Crystal & Space group & lab value & Functional & Result \\
\hline
LuO₂H & R3m & - & HSE06 & calculated VBM–CBM gap 6.1 eV \\
NbBe3 & R-3m & density 4.726 g/cm³ (X-ray density) & r²SCAN & density 4.74 g/cm³; energy above the convex hull of competing phases -39 meV atom⁻¹; atomisation energy per atom 4.72 eV atom⁻¹; electronic density of states at the Fermi level N(EF) 0.29 per eV per atom \\